Computed values

r2SCAN run on PtCoO2 on SiGe(001) finished: interfacial energy σ = -3.61 J/m²
r2SCAN with HSE06 band edges run on Zr2Si–H-terminated diamond(110) interface (remark: this method failed its lab check) finished: electron barrier height = 4.48 eV, hole barrier height = 0.82 eV
r2SCAN+rVV10 with HSE06 band edges run on 2D heterostructure ZrNBr/BiITe (remark: this method failed a lab check: barrier for holes) finished: barrier height for holes going from the bottom layer to the top layer = 1.228 eV
r2SCAN+rVV10 run on cubic ZrC(100) on perovskite SrBiO3(010) (remark: this method failed a lab check: work of separation) finished: work of interfacial separation = 2.16 J/m²